DFT results

Calculations on an ordered monolayer of the carboxylic acid C13H10O2 (R-COOH → RCOO* + H*, R = biphenyl-4-yl, H* on a surface anion) on unmodified HfO₂(001) in the monoclinic phase (2.53 molecules per nm², 2 per cell) with rev-vdW-DF2 (remark: not checked against measurements; the surface may rebuild to a lower form; includes a rearrangement of the surface) yield a monolayer formation energy per molecule from the uncoated substrate and the vapor (negative values favorable) of -3.13 eV and an energy change per unit area on reaction of the gas with the uncoated surface (negative if energy is released) of -7.9 eV/nm².